Simulation summary

r²SCAN predicts that orthorhombic Co5Ga3 (Cmmm, no. 65) has a total magnetic moment per atom of 0.76 Bohr magnetons per atom.
r²SCAN predicts that Ti2Ru3Ga (P-3m1) has a nearest-neighbour bond length d(Ti–Ru) of 2.54 Å and a nearest-neighbour bond length d(Ru–Ga) of 2.61 Å.
r²SCAN gives orthorhombic Fe4NiPt (Pmmm, no. 47) an Im ε_inter at ħω = 0.5 eV of 53, an Im ε_inter at ħω = 0.75 eV of 35, an Im ε_inter at ħω = 1 eV of 28, an Im ε_inter at ħω = 1.25 eV of 22, an Im ε_inter at ħω = 1.5 eV of 20 and an Im ε_inter at ħω = 2 eV of 23.
r2SCAN+rVV10 gives monoclinic KLaI4 (P2/m, no. 10) an abs(CQ) for La of 44.0 MHz and a highest La NQR frequency of 9.17 MHz.